DFT results

crystal, symmetry, functional, D(E_F) with spin-orbit interaction [per eV per atom]
Rb3Sn4Cl12, Im-3, r²SCAN+rVV10, 0.14
AuZnBi, Cmcm, r²SCAN+rVV10, 0.29